Task: estimate the optB86b-vdW on r²SCAN geometries result for Rh diffusion via vacancies in Ta2AlC (space group P63/mmc) (on Al's site, paired with a vacancy of Al) (remark: not checked against measurements; the host rearranges differently round the pair and the lone vacancy).
Answer: solute-vacancy binding energy (positive if they attract) -0.10 eV